a-SiO2 slab with 4.1 surface OH per nm², dichlorodimethylsilane adsorbed, supercell area 1.45 nm², p_gas = 10 Pa | transition-state theory on rev-vdW-DF2//r2SCAN+rVV10 (remark: not checked against measurements; one patch of a glass that a learned potential made; the slab has a lower form) | log10 θ_eq of the intact molecule at 250 °C, neglecting reactions -5.8
O_i in a-Ga-Zn-O (Ga:Zn = 1:5), site relaxing to an O–O peroxide dimer in the 0 charge state, with neighbors Ga at 1.94 Å and Zn at 2.05 and 2.23 Å on one end, Zn at 1.97 and 2.14 Å on the other | DFT (r2SCAN) (remark: a learned potential made the glass; not checked against measurements, and a related check on crystals missed; the RPA puts such levels lower in energy; one site in one model) | charge-state transition level (0/2-) under the CBM 0.94 eV
beta-N4Si3 (P63/m), Sb atom occupying a Si lattice site, lowest-energy structure taken separately for each charge | hybrid DFT (HSE06) (remark: not checked against measurements) | change in defect formation energy at -1.5% volumetric strain under hydrostatic deformation, charge state -1, Fermi level at the VBM 207 meV | change in defect formation energy at +1.5% volumetric strain under hydrostatic deformation, charge state -1, Fermi level at the VBM -218 meV | formation enthalpy change of the defect in charge state -1 with -2% equibiaxial strain in the (001) plane, Fermi energy at the valence-band edge 613 meV | formation enthalpy change of the defect in charge state -1 with +2% equibiaxial strain in the (001) plane, Fermi energy at the valence-band edge -707 meV | change in defect formation energy at -1% strain under uniaxial stress along [100] for charge state -1, most favorable orientation, Fermi level at the VBM -29 meV | change in defect formation energy at +1% strain under uniaxial stress along [100] for charge state -1, most favorable orientation, Fermi level at the VBM -229 meV
RuO2 (P42/mnm), H migration by the interstitial mechanism | RPBE on rescaled r2SCAN geometries (remark: not checked against measurements; run without spin, though r2SCAN would give the crystal moments) | 3D migration energy barrier E_m without zero-point correction 1.21 eV | 3D diffusion barrier with r2SCAN zero-point correction 1.16 eV
the transition state of the gas-phase protolysis SnCl4 + HI → SnCl3I + HCl, singlet path | ωB97X-D3(BJ) | distance between the H and Cl atoms of the bond being made 1.57 Å | Mayer bond index for the forming H-Cl bond 0.43
wurtzite AlN with 25% Mg and 25% Zr on the cation sublattice, stress-free, Al24Mg12Zr12N48 SQS supercell, one configuration | DFT-PBEsol (remark: the same calculation in r2SCAN+rVV10 missed its lab check) | thickness-mode electromechanical coupling coefficient kt² 35.4 %
gaseous RuCpH(CO)⁻, anion of: carbonyl(cyclopentadienyl)hydridoruthenium | ωB97M-V//ωB97X-D3(BJ) | lowest-energy spin multiplicity 2
fragmentation of gaseous InF(NH2) into InF and NH2⁻ upon electron capture | r2SCAN-D4//ωB97X-D3(BJ) (remark: not checked against measurements) | thermochemical reaction threshold ΔE(0 K) 0.35 eV
perovskite SrTiO3 with 1 La for Sr and 1 Al for Ti in 4 formula units, lowest arrangement found, (111) film at -2% biaxial strain, space group P1, pseudocubic axes a ≤ b ≤ c | r2SCAN+rVV10 (remark: not checked against measurements; for one orientation of the dopants; the cell is polar, so this may be a frozen ferroelectric's response; omits the quantum motion that keeps real SrTiO3 non-polar; includes local shifts around the defects) | ionic dipole moment per unit volume from formal charges 1.0 μC/cm²
dissociative electron ionisation of an isolated SnOF molecule into SnO⁺, atomic fluorine and 2 outgoing electrons | ωB97M-V//ωB97X-D3(BJ) (remark: not checked against measurements) | thermochemical reaction threshold ΔE(0 K) 12.56 eV
amorphous form of In2O3, O atom (bonded to 3 In at 2.07 to 2.13 Å) (the higher in coupling of 2 such), no defects, quench #2 | LAK on r2SCAN geometries (remark: such values missed their lab check; a learned potential made the glass) | ¹⁷O quadrupolar coupling constant C_Q 5.30 MHz
clean (0001) surface of ruthenium, reaction Hf(MeCp)2Me(OMe) → Hf(MeCp)2(OMe)* + Me* (Hf(MeCp)2Me(OMe) = methoxo(methyl)bis(methylcyclopentadienyl)hafnium) at a full inhibitor layer of 3-hexyne (bound by hexyne → C6H9* + ½ H2; 3.2 per nm²), supercell area 1.57 nm², p_gas = 10 Pa | transition-state theory on rev-vdW-DF2//r2SCAN+rVV10 (remark: not checked against measurements; an unconfirmed saddle; with estimated vibrations) | log10[k(250 °C)/s⁻¹] for the adsorbed precursor state reacting -12.8